| formula | space group | system | theory | density of states within about 0.2 eV of the Fermi energy [states/eV per atom] |
|---|---|---|---|---|
| Zr5Se4 | I4/m | (110) surface, 14.6 Å film | r²SCAN | 0.532 |